Computed values

RPBE predicts that the (010) surface plane of orthorhombic LaPt2Si in Cmcm has a C adsorption energy (RPBE) of 3.75 eV, a CH3 adsorption energy using the revised PBE functional of Hammer, Hansen and Nørskov of 0.41 eV and a RPBE adsorption energy of C relative to that of CH3 of 3.34 eV.
RPBE predicts that the (001) surface plane of tetragonal Ho2NiBi4 in P-4m2 has a C adsorption energy (RPBE) of 3.40 eV, a CH3 adsorption energy using the revised PBE functional of Hammer, Hansen and Nørskov of 0.82 eV and a RPBE adsorption energy of C relative to that of CH3 of 2.59 eV.
RPBE predicts that the (010) surface plane of orthorhombic Nd2Rh3CuGe4 in C222 has a C adsorption energy (RPBE) of 3.09 eV, a CH3 adsorption energy using the revised PBE functional of Hammer, Hansen and Nørskov of 0.67 eV and a RPBE adsorption energy of C relative to that of CH3 of 2.42 eV.
RPBE gives the (100) surface of NiRh2Sb3Te3 in P21/c a C adsorption energy (RPBE) of 4.41 eV, a CH3 adsorption energy using the revised PBE functional of Hammer, Hansen and Nørskov of 0.73 eV and a RPBE adsorption energy of C relative to that of CH3 of 3.68 eV.
RPBE gives the (001) surface plane of tetragonal ErNiBC in P4/nmm a C adsorption energy (RPBE) of 2.38 eV, an O adsorption energy (RPBE) of -0.35 eV and a RPBE adsorption energy difference E_ads(C) − E_ads(O) of 2.73 eV.
RPBE predicts that the (100) surface plane of orthorhombic MgIrGa in Pnma has a C adsorption energy (RPBE) of 2.58 eV, an O adsorption energy (RPBE) of 0.37 eV and a RPBE adsorption energy difference E_ads(C) − E_ads(O) of 2.21 eV.
RPBE gives the (100) surface plane of orthorhombic LaNi2Al3 in Cmcm a C adsorption energy (RPBE) of 1.27 eV.
RPBE gives the (001) surface of La2Pd2In in P4/mbm a C adsorption energy (RPBE) of 1.83 eV.
RPBE predicts that the (111) surface plane of cubic IrInSn in F-43m has a C adsorption energy (RPBE) of 3.59 eV, a CH3 adsorption energy using the revised PBE functional of Hammer, Hansen and Nørskov of 0.89 eV and a RPBE adsorption energy of C relative to that of CH3 of 2.70 eV.
RPBE predicts that the (10-11) surface plane of hexagonal ScNi3Ru3P4 in P-6m2 has a C adsorption energy (RPBE) of 2.18 eV, an O adsorption energy (RPBE) of -0.50 eV and a RPBE adsorption energy difference E_ads(C) − E_ads(O) of 2.68 eV.
RPBE predicts that the (10-10) surface plane of hexagonal LaPd2Ga3 in P6/mmm has a C adsorption energy (RPBE) of 2.67 eV.
RPBE gives the (10-14) surface plane of rhombohedral ZrTaC2 in R-3m a C adsorption energy (RPBE) of 3.18 eV.